Task: estimate the HSE06+D3(BJ) result for a nanosheet of β-technetium(III) chloride (3 layers) (remark: doubtful).
Answer: computed bandgap 0.81 eV

Q: What does LDA give for Ga substituting for Zn in Mg2HgZnTe4 in P-4m2 (1 in 4) (remark: doubtful)?
A: The net magnetic moment of the simulation cell (spin only) is 0.406 μ_B and the highest spin magnetic moment among all atomic sites is 0.087 μ_B.